Formula & Case & Functional & Mean distance to the nearest neighbour [Å] & Height between the outermost atoms [Å] & Distance from a replaced site to the nearest atom of the rest of the film [Å] \\
\hline
BaMo3Te3 & (0001) film, about 11 Å thick, with Sr for the outermost Ba & PBEsol & 2.784 & 9.379 & 3.353 \\